Task: estimate the r2SCAN result for ZnCo3S8 (P6_3/mmc).
Answer: volume per atom 16.3 Å3/atom

Task: estimate the r2SCAN result for Cs2AgScF6 (Fm-3m).
Answer: magnetic moment per atom 0.00 μB/atom

Task: estimate the r2SCAN result for Cu4ZnO3 (C2).
Answer: volume per atom 11.2 Å3/atom

Q: What does r2SCAN give for the (10-12) facet of CoNiGe (P6_3/mmc)?
A: The work function Φ is 4.73 eV.